{"formula": "IrAl (CsCl prototype), Σ3 (111)[1-10] symmetric tilt grain boundary, W on Al site", "case": "most stable site, one solute atom per 0.62 nm²", "xc": "DFT (r2SCAN)", "shortest W-Ir distance from the solute [Å]": 2.72, "shortest W-Al distance from the solute [Å]": 3.15, "Bader charge of the W solute [e]": 1.17, "Voronoi volume of the W solute [Å³]": 17.1}